First-principles data

compound, space group, system, method, E_surf [J/m²]
MoSi2-type Au2Al, I4/mmm, "(100) surface, 6.7 Å film", PBEsol, 1.4
(110) Ba₂As surface, Fm3̄m, 10.9 Å film, r2SCAN, 0.5